Cu₂Sc₃Mg [P4/mmm]
functional: PET-MAD-S 1.6 (machine-learned potential)
volume: 19.1 Å³ per atom

WTiS₂Te₂ [P6̄m2], -2% strain applied along the [112̄0] axis
functional: r2SCAN+rVV10
lattice constant a: 3.433 Å
lattice constant c: 13.15 Å
density: 6.904 g/cm³
mean distance to the nearest neighbour: 2.581 Å
shortest distance from Te to its first shell of neighbours: 2.705 Å
longest distance from Te to its first shell of neighbours: 2.718 Å